{"formula": "Mg₃Ta₆O₁₁", "sg": "P3̄m1, no. 164", "xc": "r2SCAN", "magnetic moment per atom [μB/atom]": 0.00}
{"formula": "PbLa2CoO6", "sg": "P21/c", "xc": "r2SCAN", "magnetic moment per atom [μB/atom]": 0.00}
{"formula": "Li4HgS3", "sg": "P4/mmm", "xc": "r2SCAN", "magnetic moment per atom [μB/atom]": 0.00}
{"formula": "NbRuIrSi", "sg": "Cmc2₁, no. 36", "xc": "r2SCAN", "magnetic moment per atom [μB/atom]": 0.00}
{"formula": "Na2Ru(OH)6", "sg": "P-1", "xc": "r2SCAN+rVV10", "magnetic moment per atom [μB/atom]": 0.00}
{"formula": "LiMnWF₆", "sg": "P4̄2₁m, no. 113", "xc": "r2SCAN+U", "magnetic moment per atom [μB/atom]": 0.00}
{"formula": "chromium monoboride", "sg": "Pnma, no. 62", "xc": "PBE", "magnetic moment per atom [μB/atom]": 0.00}
{"formula": "2D layered caesium antimony iodide", "xc": "PBE", "magnetic moment per atom [μB/atom]": 0.00}